DFT results

[PBE] Cd6Te5Se (P31m): softest optical mode frequency at q = 0 (negative if unstable) = 29.05 cm-1
[SevenNet-l3i5+D3(BJ) (machine-learned potential)] rhombohedral BiSbSe3 (R3m, rhombohedral): softest optical mode frequency at q = 0 (negative if unstable) = 43.76 cm-1
[PET-MAD-S 1.6 (machine-learned potential)] monoclinic Pd2GeSi (P2_1, monoclinic): softest optical mode frequency at q = 0 (negative if unstable) = 63.12 cm-1
[PBEsol] V2MnCo (P4/mmm): softest optical mode frequency at q = 0 (negative if unstable) = 182.9 cm-1
[PET-OMAD-S (machine-learned potential)] orthorhombic ZrTi2N3 (Immm, orthorhombic): softest optical mode frequency at q = 0 (negative if unstable) = 191.7 cm-1
[SevenNet-0 (machine-learned potential)] orthorhombic RuNiSi2 (Pmn2_1, orthorhombic): softest optical mode frequency at q = 0 (negative if unstable) = 97.05 cm-1
[PET-OMAD-S (machine-learned potential)] CuGaAsCl (Cc): softest optical mode frequency at q = 0 (negative if unstable) = 31.68 cm-1
[MACE-MPA-0 (machine-learned potential)] orthorhombic CoCuAl2 (Cmme, orthorhombic): softest optical mode frequency at q = 0 (negative if unstable) = 108.5 cm-1
[PET-OMat-S+D3(BJ) (machine-learned potential)] monoclinic ScInN2 (C2/m, monoclinic): softest optical mode frequency at q = 0 (negative if unstable) = 116.3 cm-1
[PET-OMAD-S (machine-learned potential)] tetragonal Cd4HgS5 (I-4m2, tetragonal): softest optical mode frequency at q = 0 (negative if unstable) = 29.27 cm-1
[PBEsol] orthorhombic molybdenum tetraboride (MoB4) (Immm, orthorhombic): softest optical mode frequency at q = 0 (negative if unstable) = 332.9 cm-1
[SevenNet-l3i5 (machine-learned potential)] monoclinic Au3CuSn4 (C2/m, monoclinic): softest optical mode frequency at q = 0 (negative if unstable) = 31.08 cm-1
[MACE-MPA-0 (machine-learned potential)] NbVO4 (I41md): softest optical mode frequency at q = 0 (negative if unstable) = 65.37 cm-1
[PET-OMAD-S (machine-learned potential)] orthorhombic WMoSi4 (Cmmm, orthorhombic): softest optical mode frequency at q = 0 (negative if unstable) = 182.1 cm-1
[rev-vdW-DF2] monoclinic HfTaTe4 (P2/m, monoclinic): softest optical mode frequency at q = 0 (negative if unstable) = 69.78 cm-1
[PBE] Ga2AlAs2Sb (P3m1): softest optical mode frequency at q = 0 (negative if unstable) = 46.63 cm-1
[PET-OMAD-S+D3(BJ) (machine-learned potential)] InGaSe2 (P63mc): softest optical mode frequency at q = 0 (negative if unstable) = 20.38 cm-1
[PET-MAD-S 1.6 (machine-learned potential)] tetragonal WMoC (I-4m2, tetragonal): softest optical mode frequency at q = 0 (negative if unstable) = 109.7 cm-1
[PBEsol] tetragonal HfTaC2 (P4/mmm, tetragonal): softest optical mode frequency at q = 0 (negative if unstable) = 163.0 cm-1
[MEAM (force field)] orthorhombic MnFe2Ni (Pmmm, orthorhombic): softest optical mode frequency at q = 0 (negative if unstable) = 37.36 cm-1
[PBEsol] BeGeAs2 (R3m): softest optical mode frequency at q = 0 (negative if unstable) = 70.01 cm-1
[PET-OMat-S (machine-learned potential)] monoclinic CoNiAl2 (P2_1, monoclinic): softest optical mode frequency at q = 0 (negative if unstable) = 140.5 cm-1
[PBEsol] monoclinic PdSeS (P2_1/c, monoclinic): softest optical mode frequency at q = 0 (negative if unstable) = 31.65 cm-1
[PBE+D3(BJ)] BiSbSeTe2 (R3m): softest optical mode frequency at q = 0 (negative if unstable) = 47.72 cm-1